Simulation summary

SevenNet-l3i5 (machine-learned potential) run on HfV₂CN₂ in P3m1 finished: min. optical phonon freq. at Γ (imag. as negative) = -212.8 cm⁻¹